r²SCAN+rVV10 run on single Co adatom on a 1-ML pseudomorphic Cu overlayer on Pt(111) (remark: the added element's arrangement is assumed) finished: shortest adatom–Cu bond length at the saddle point of the hop with the lowest activation energy = 2.31 angstrom, vertical distance above the clean surface's outermost atom at the saddle of the minimum-barrier hop = 1.61 angstrom, Bader charge at the saddle point for the most favorable hop = 0.15 e, abs(μ_spin) on the adatom (Hirshfeld, easiest-hop saddle) = 2.16 Bohr magnetons